With ωB97M-V/SMD//B3LYP-D4, we obtain for Si(CH3)3-OSi(OH)3 (cluster model of a silylated oxide or low-k film) undergoing Si-O bond cleavage in water by H3PO4 with H3O⁺ (with 3 extra waters treated explicitly, 1 mol L⁻¹ preassembled etchant, direct pathway involving no adduct) (remark: this method missed its lab check; the change with temperature is unreliable) a log10 of the Eyring rate per bond in s⁻¹ (80 °C, 1 mol/L of preassociated etchant) of -3.7 and a log10 of the Eyring rate per bond in s⁻¹ (160 °C, 1 mol/L of preassociated etchant) of -2.6.

Calculations on the NH3-promoted hydrolytic scission of the Si-O bond in Si(OH)3-OGe(OH)3, modelling oxidized SiGe, in aqueous solution (3 additional explicit water molecules, 1 M etchant, associative mechanism) with LC-ωPBE-D3(BJ)/SMD//B3LYP-D4 (remark: this method missed its lab check; the change with temperature is unreliable) yield a log10 of the Eyring rate per bond in s⁻¹ (80 °C, 1 mol/L of etchant) of 2.7.

Calculations on the aqueous cleavage of the Si-N bond of Si(OH)3-N(SiH3)2 (a cluster model of silicon nitride) by H3PO4 with H3O⁺ (3 further explicit waters, etchant at 1 mol/L, its parts already together, associative path) with r2SCAN-D4/SMD//B3LYP-D4 (remark: this method missed its lab check; the change with temperature is unreliable; ωB97M-V's Si-N barriers are far below those from measured etch rates) yield a log10 of the Eyring rate per bond in s⁻¹ (80 °C, 1 mol/L of preassociated etchant) of 1.9 and a log10 of the Eyring rate per bond in s⁻¹ (160 °C, 1 mol/L of preassociated etchant) of 1.9.

With ωB97M-V/C-PCM//B3LYP-D4, we obtain for the aqueous oxidation of the Ga-P bond of Ga(OH)2(H2O)-PH2 (a cluster model of GaP) by H2O2 with H3O⁺ (3 further explicit waters, etchant at 1 mol/L, its parts already together, multistep oxidation) (remark: this method missed its lab check; probably too high, as this functional overestimates saddles with a long O-O bond; the metal has fewer neighbors than in many solids, so may react far more easily than its film; the metal may hold too few waters; ωB97M-V's barriers on metals are below measured ones) a log10 of the Eyring rate per bond in s⁻¹ (25 °C, 1 mol/L of preassociated etchant) of -4.3.

With LC-ωPBE-D3(BJ)/SMD//B3LYP-D4, we obtain for the cleavage of the Si–Si bond in the Si cluster model SiF3-SiH2OH by aqueous OH⁻ (3 additional explicit water molecules, 1 M etchant, associative mechanism) (remark: this method missed its lab check; the change with temperature is unreliable) a log10 of the Eyring rate per bond in s⁻¹ (80 °C, 1 mol/L of etchant) of -4.1.

With r2SCAN-D4/SMD//B3LYP-D4, we obtain for Ge–O bond cleavage in Ge(OH)3-OGe(OH)3 (a cluster model of GeO2) by F⁻ in aqueous solution (2 additional explicit water molecules, 1 M etchant, associative mechanism) (remark: this method missed its lab check; the change with temperature is unreliable) a log10 of the Eyring rate per bond in s⁻¹ (80 °C, 1 mol/L of etchant) of 5.0.

With ωB97M-V/C-PCM//B3LYP-D4, we obtain for Si-Si bond breaking in SiHF-Si by OH⁻/N(CH3)4⁺ in water, edge site, ten-atom Si cage with H termination, (100)-face cluster model (explicit solvation by 3 extra waters, 1 molar etchant in preassociated form, associative channel) (remark: this method missed its lab check; the change with temperature is unreliable; rough, as its top isn't a saddle) a log10 of the Eyring rate per bond in s⁻¹ (80 °C, 1 mol/L of preassociated etchant) of 6.3.

Calculations on the attack of OH⁻, accompanied by N(CH3)4⁺, that cleaves the Si–N bond of Si(CH3)(NH2)2-NHSiH3 (a molecular model of SiCN) in water (explicit solvation by 3 extra waters, 1 molar etchant in preassociated form, associative channel) with LC-ωPBE-D3(BJ)/SMD//B3LYP-D4 (remark: this method missed its lab check; the change with temperature is unreliable; ωB97M-V's Si-N barriers are far below those from measured etch rates) yield a log10 of the Eyring rate per bond in s⁻¹ (80 °C, 1 mol/L of preassociated etchant) of 0.2.

Calculations on the reaction of Y(OH)2(H2O)–OY(OH)2(H2O) (model compound for Y2O3) with HF and the H3O⁺ ion that cleaves the Y–O linkage in water (explicit solvation by 3 extra waters, 1 molar etchant in preassociated form, bond from metal to entering group formed first) with r2SCAN-D4/SMD//B3LYP-D4 (remark: this method missed its lab check; the change with temperature is unreliable; the metal has fewer neighbors than in many solids, so may react far more easily than its film; the metal may hold too few waters; ωB97M-V's barriers on metals are below measured ones; forms with a further bridge, which can be much lower, were left out) yield a log10 of the Eyring rate per bond in s⁻¹ (80 °C, 1 mol/L of preassociated etchant) of 7.2.

With LC-ωPBE-D3(BJ)/SMD//B3LYP-D4, we obtain for Zn–S bond cleavage in Zn(OH)(H2O)2-SH (a cluster model of ZnS) by HCl in aqueous solution (explicit solvation by 3 extra waters, 1 molar etchant in preassociated form, bond from metal to entering group formed first) (remark: this method missed its lab check; the change with temperature is unreliable; the metal has fewer neighbors than in many solids, so may react far more easily than its film; the metal may hold too few waters; ωB97M-V's barriers on metals are below measured ones) a log10 of the Eyring rate per bond in s⁻¹ (80 °C, 1 mol/L of preassociated etchant) of 2.7.

With ωB97M-V/C-PCM//B3LYP-D4, we obtain for the aqueous cleavage of the Si-N bond of Si(OH)3-NHSi(CH3)3 (a cluster model of SiCN) by HF with H3O⁺ (3 further explicit waters, etchant at 1 mol/L, its parts already together, associative path) (remark: this method missed its lab check; the change with temperature is unreliable; ωB97M-V's Si-N barriers are far below those from measured etch rates) a log10 of the Eyring rate per bond in s⁻¹ (80 °C, 1 mol/L of preassociated etchant) of 8.5.

Calculations on the aqueous cleavage of the Ge-Ge bond of Ge(GeH3)(OH)2-GeH3 (a cluster model of germanium) by HF (1 further explicit water, etchant at 1 mol/L, direct path with no adduct) with ωB97M-V/C-PCM//B3LYP-D4 (remark: this method missed its lab check; the change with temperature is unreliable; ωB97M-V's barriers for Ge and SiGe are far above those from measured etch rates) yield a log10 of the Eyring rate per bond in s⁻¹ (80 °C, 1 mol/L of etchant) of -16.9.

With r2SCAN-D4/SMD//B3LYP-D4, we obtain for the aqueous cleavage of the Si-Ge bond of Si(GeH3)2(OH)-GeH3 (a cluster model of SiGe) by NH2O⁻ (3 further explicit waters, etchant at 1 mol/L, associative path) (remark: this method missed its lab check; the change with temperature is unreliable; ωB97M-V's barriers for Ge and SiGe are far above those from measured etch rates) a log10 of the Eyring rate per bond in s⁻¹ (80 °C, 1 mol/L of etchant) of 6.7.

With ωB97M-V/C-PCM//B3LYP-D4, we obtain for Si-Si bond oxidation by H2SO5 in water (silicon cluster model Si(SiH3)(OH)2-SiH3) (concerted oxidation pathway, 3 extra explicit waters, 1 mol L⁻¹ pre-associated etchant) (remark: this method missed its lab check; the change with temperature is unreliable) a log10 of the Eyring rate per bond in s⁻¹ (80 °C, 1 mol/L of preassociated etchant) of -3.1 and a log10 of the Eyring rate per bond in s⁻¹ (130 °C, 1 mol/L of preassociated etchant) of -2.3.

With ωB97M-V/C-PCM//B3LYP-D4, we obtain for the aqueous cleavage of the Si-N bond of Si(CH3)3-NHSiH3 (a cluster model of SiCN) by OH⁻ with N(CH3)4⁺ (3 further explicit waters, etchant at 1 mol/L, its parts already together, associative path) (remark: this method missed its lab check; the change with temperature is unreliable; ωB97M-V's Si-N barriers are far below those from measured etch rates) a log10 of the Eyring rate per bond in s⁻¹ (80 °C, 1 mol/L of preassociated etchant) of -1.8.

Calculations on HF2⁻-induced Ge–Ge cleavage of GeH2(GeH3)-GeH3 in water (cluster model for Ge) (no extra explicit waters, [etchant] = 1 mol/L, direct path with no adduct formed) with r2SCAN-D4/SMD//B3LYP-D4 (remark: this method missed its lab check; the change with temperature is unreliable; with so few waters the barrier may be far off; ωB97M-V's barriers for Ge and SiGe are far above those from measured etch rates) yield a log10 of the Eyring rate per bond in s⁻¹ (80 °C, 1 mol/L of etchant) of -7.1.

Calculations on Ge-Si bond oxidation by H2O2 + F⁻ (aqueous, SiGe cluster model GeH(OH)2-SiH3) (multi-step oxidation pathway, 3 extra explicit waters, 1 mol L⁻¹ pre-associated etchant) with PBE0-D3(BJ)/SMD//B3LYP-D4 (remark: this method missed its lab check; the change with temperature is unreliable; ωB97M-V's barriers for Ge and SiGe are far above those from measured etch rates) yield a log10 of the Eyring rate per bond in s⁻¹ (80 °C, 1 mol/L of preassociated etchant) of 2.3.

With r2SCAN-D4/SMD//B3LYP-D4, we obtain for the aqueous cleavage of the Si-N bond of SiF3-NHSiF3 (a cluster model of silicon nitride) by HF2⁻ (3 further explicit waters, etchant at 1 mol/L, associative path) (remark: this method missed its lab check; the change with temperature is unreliable; ωB97M-V's Si-N barriers are far below those from measured etch rates) a log10 of the Eyring rate per bond in s⁻¹ (80 °C, 1 mol/L of etchant) of 7.5.

Calculations on the oxidative reaction between the ClO⁻ ion and the Ge–H bond of GeH(SiH3)2–H (model cluster for SiGe) in aqueous medium (3 additional explicit water molecules, 1 M etchant, single-step oxidation) with r2SCAN-D4/SMD//B3LYP-D4 (remark: this method missed its lab check; the change with temperature is unreliable; B3LYP-D4 and ωB97M-V disagree, so the saddle may be misplaced; only the oxidant's O transfer was searched, and its Cl transfer may be much faster; ωB97M-V's barriers for Ge and SiGe are far above those from measured etch rates) yield a log10 of the Eyring rate per bond in s⁻¹ (80 °C, 1 mol/L of etchant) of 0.2.

Calculations on Si(OSiH3)(CH3)2–OSiH3 + H2PO4⁻(aq) (Si–O cleavage, low-k SiCOH cluster model) (3 additional explicit water molecules, 1 M etchant, associative mechanism) with r2SCAN-D4/SMD//B3LYP-D4 (remark: this method missed its lab check; the change with temperature is unreliable) yield a log10 of the Eyring rate per bond in s⁻¹ (80 °C, 1 mol/L of etchant) of -0.6 and a log10 of the Eyring rate per bond in s⁻¹ (160 °C, 1 mol/L of etchant) of 0.0.

With r2SCAN-D4/SMD//B3LYP-D4, we obtain for the aqueous cleavage of the Ge-H bond of GeH3-H by F⁻ with NH4⁺ (with 3 extra waters treated explicitly, 1 mol L⁻¹ preassembled etchant, direct pathway involving no adduct) (remark: this method missed its lab check; the change with temperature is unreliable; ωB97M-V's barriers for Ge and SiGe are far above those from measured etch rates) a log10 of the Eyring rate per bond in s⁻¹ (80 °C, 1 mol/L of preassociated etchant) of -8.2.

With LC-ωPBE-D3(BJ)/SMD//B3LYP-D4, we obtain for the attack of H3PO4 on Sn(CH3)(OH)2-OSn(OH)2CH3 (a cluster representing a tin-oxo resist) that breaks the Sn–O bond in water (1 M etchant, 3 more waters treated explicitly, bond from the metal to the incoming group forms first) (remark: this method missed its lab check; the change with temperature is unreliable; a deeper minimum may come first, from which it would be higher; rough, as its top isn't a saddle; the metal has fewer neighbors than in many solids, so may react far more easily than its film; the metal may hold too few waters; ωB97M-V's barriers on metals are below measured ones; forms with a further bridge, which can be much lower, were left out) a log10 of the Eyring rate per bond in s⁻¹ (160 °C, 1 mol/L of etchant) of 9.8.

With ωB97M-V/C-PCM//B3LYP-D4, we obtain for rupture of the Si-O bond in Si(OH)3-OC(O)CH3, a deposited SiO2 cluster model, by H3PO4 (aq) (3 additional explicit water molecules, 1 M etchant, associative mechanism) (remark: this method missed its lab check; the change with temperature is unreliable) a log10 of the Eyring rate per bond in s⁻¹ (80 °C, 1 mol/L of etchant) of 6.7 and a log10 of the Eyring rate per bond in s⁻¹ (160 °C, 1 mol/L of etchant) of 5.7.

Calculations on peracetic acid oxidation of the Si–C bond of the low-k organosilicate model cluster Si(OSiH3)(OH)2–CH3 in water (3 extra explicit H2O, [etchant] = 1 M, multistep oxidation pathway) with PBE0-D3(BJ)/SMD//B3LYP-D4 (remark: this method missed its lab check; the change with temperature is unreliable; B3LYP-D4 and ωB97M-V disagree, so the saddle may be misplaced) yield a log10 of the Eyring rate per bond in s⁻¹ (80 °C, 1 mol/L of etchant) of -9.2.

Calculations on the aqueous etch step in which acetic acid breaks the Si-O bond of the SiO2 model cluster SiF3-OSi(OH)3 (3 additional explicit water molecules, 1 M etchant, associative mechanism) with ωB97M-V/C-PCM//B3LYP-D4 (remark: this method missed its lab check; the change with temperature is unreliable) yield a log10 of the Eyring rate per bond in s⁻¹ (80 °C, 1 mol/L of etchant) of 1.9.

With ωB97M-V/C-PCM//B3LYP-D4, we obtain for the aqueous cleavage of the Sn-O bond of Sn(OH)3-OSn(OH)3 (a cluster model of SnO2) by F⁻ (6 further explicit waters, etchant at 1 mol/L, a path on which the metal first binds the new group) (remark: this method missed its lab check; the change with temperature is unreliable; rough, as its top isn't a saddle; the metal has fewer neighbors than in many solids, so may react far more easily than its film; the metal may hold too few waters; ωB97M-V's barriers on metals are below measured ones; forms with a further bridge, which can be much lower, were left out) a log10 of the Eyring rate per bond in s⁻¹ (80 °C, 1 mol/L of etchant) of 5.6.

Calculations on the aqueous cleavage of the Al-O bond of Al(OH)2(H2O)-OSi(OH)3 (a cluster model of a silicate of Al) by HF (3 further explicit waters, etchant at 1 mol/L, a path on which the metal first binds the new group) with DLPNO-CCSD(T)/CBS//B3LYP-D4 plus ωB97M-V/SMD solvation (remark: this method missed its lab check; the metal has fewer neighbors than in many solids, so may react far more easily than its film; the metal may hold too few waters; ωB97M-V's barriers on metals are below measured ones; forms with a further bridge, which can be much lower, were left out) yield a log10 of the Eyring rate per bond in s⁻¹ (25 °C, 1 mol/L of etchant) of 4.2.

Calculations on the aqueous-phase reaction Si(OH)3-Si(GeH3)3 + F⁻ (Si–Si cleavage, SiGe cluster model) (3 additional explicit water molecules, 1 M etchant, associative mechanism) with LC-ωPBE-D3(BJ)/SMD//B3LYP-D4 (remark: this method missed its lab check; the change with temperature is unreliable) yield a log10 of the Eyring rate per bond in s⁻¹ (80 °C, 1 mol/L of etchant) of 2.8.

Calculations on the cleavage of the Si–N bond in the cluster model Si(SiH3)2(NH2)–NHSiH3 of silicon-rich nitride by H3PO4 in water (3 additional explicit water molecules, 1 M etchant, associative mechanism) with r2SCAN-D4/SMD//B3LYP-D4 (remark: this method missed its lab check; the change with temperature is unreliable; rough, as its top isn't a saddle; ωB97M-V's Si-N barriers are far below those from measured etch rates) yield a log10 of the Eyring rate per bond in s⁻¹ (80 °C, 1 mol/L of etchant) of 9.0 and a log10 of the Eyring rate per bond in s⁻¹ (160 °C, 1 mol/L of etchant) of 7.9.

With r2SCAN-D4/SMD//B3LYP-D4, we obtain for the aqueous cleavage of the Si-O bond of Si(OH)3-OH by H3PO4 (6 further explicit waters, etchant at 1 mol/L, associative path) (remark: this method missed its lab check; the change with temperature is unreliable) a log10 of the Eyring rate per bond in s⁻¹ (80 °C, 1 mol/L of etchant) of 2.4 and a log10 of the Eyring rate per bond in s⁻¹ (160 °C, 1 mol/L of etchant) of 2.3.

Calculations on the wet chemical oxidation of the In-Sb bond in InSb (cluster model In(OH)2(H2O)-SbH2) by aqueous H2O2 (3 extra explicit H2O, [etchant] = 1 M, multistep oxidation pathway) with r2SCAN-D4/SMD//B3LYP-D4 (remark: this method missed its lab check; the metal has fewer neighbors than in many solids, so may react far more easily than its film; the metal may hold too few waters; ωB97M-V's barriers on metals are below measured ones) yield a log10 of the Eyring rate per bond in s⁻¹ (25 °C, 1 mol/L of etchant) of 2.4.

Calculations on the aqueous SiH2(GeH3)-GeH3 + NH2O⁻ reaction (Si–Ge cleavage, SiGe cluster model) (3 additional explicit water molecules, 1 M etchant, associative mechanism) with PBE0-D3(BJ)/SMD//B3LYP-D4 (remark: this method missed its lab check; the change with temperature is unreliable; ωB97M-V's barriers for Ge and SiGe are far above those from measured etch rates) yield a log10 of the Eyring rate per bond in s⁻¹ (80 °C, 1 mol/L of etchant) of 4.8.